When Li on Al's site next to S on N's site in wurtzite AlN in P63mc (charge +2, spin 3/2, about C3v symmetry, nucleus: Al with 4 N at 1.87 to 1.89 Å, 1.89 Å from the atom with the most spin, mean of 6 alike) is calculated with PBEsol on HSE06 geometries (remark: the ground state is unsure), the atomic spin population (Voronoi partitioning) is -0.001 electrons.

When an O atom (bonded to 2 Ga and 1 Zn; 2.07 Å from the defect) at an O vacancy (charge +2; the missing O was bonded to 3 Ga; nearest metals Ga at 1.5 Å, Ga at 2.0 Å, Ga at 2.8 Å, Ga at 3.0 Å and Ga at 3.4 Å) in amorphous gallium zinc oxide with an atomic Ga:Zn ratio of 5:1 is calculated with HSE06 on r2SCAN geometries (remark: such values missed their lab check; a learned potential made the glass), the C_Q(¹⁷O) is 6.47 MHz.